DFT results

ZnGa2SnN4 (I-42m, #121), (110)-oriented surface
functional: r²SCAN
surface energy: 1.8 J/m²